Simulation summary

r²SCAN+rVV10 with HSE06 band edges gives monolayer GaSe on Rh(110) (remark: this method failed a lab check: a barrier's change between two contacts, against spectra) an electron barrier of 1.007 eV and a hole barrier of 1.981 eV.

DFT (r2SCAN) gives crystalline AlCr on amorphous ZrO2 with 2 O/nm² between them (remark: a learned potential made the glass) a work function of the parted electrode of 4.449 eV and a unrelaxed work of separation of 3.559 J/m².

r²SCAN+rVV10 with HSE06 band edges gives AlGaN2(100) [Pmc2_1] [wurtzite (11-20)] on a Gd3NbO7(010) [Cmcm] substrate (remark: 4f levels left out) a valence offset (film less substrate) of -0.12 eV and a conduction offset (film less substrate) of 0.01 eV.

r²SCAN+rVV10 with HSE06 band edges gives the Al(111)/Pb-terminated tetragonal perovskite-structured PbTiO3(100) interface an electron barrier of 0.70 eV.

DFT (r2SCAN) predicts that the interface between largely disordered SrZr and a-Al2O3 (remark: a learned potential made the glass) has a work function of the parted electrode of 2.635 eV and a unrelaxed work of separation of 3.328 J/m².

DFT (r2SCAN) predicts that AlN(000-1) with a Sn overlayer has an interface energy of 1.85 J/m².

r²SCAN+rVV10 gives Pnma Sr2Sn(001) on F-43m ZnS(100) a work of separation of 1.38 J/m², a shortest distance across of 2.53 Å and an interface dipole of -1.74 eV.

r²SCAN+rVV10 gives Immm Na2PtO2(010) on P4/nmm ThOTe(001) a work of separation of 0.53 J/m², a shortest distance across of 3.06 Å and an interface dipole of -1.04 eV.

r²SCAN+rVV10 with HSE06 band edges gives CuMnAs(001) [P4/nmm] deposited on CuAlTe2(001) [I-42d] (remark: this method failed a lab check: a barrier's change between two metals on one substrate) an electron barrier of 1.76 eV and a hole barrier of 0.35 eV.

r²SCAN+rVV10 with HSE06 band edges predicts that YScO3(100) [Pnma] on a BP(110) [F-43m] substrate has a valence offset (film less substrate) of -3.12 eV and a conduction offset (film less substrate) of 1.24 eV.

r²SCAN+rVV10 predicts that W2C(010) [Pbcn] deposited on KLuS2(10-14) [R-3m] has a shortest distance across of 2.29 Å and an interface dipole of 1.37 eV.

r²SCAN+rVV10 with HSE06 band edges gives the Ni(111)/wurtzite-structured BeO(10−10) interface an electron barrier of 5.33 eV.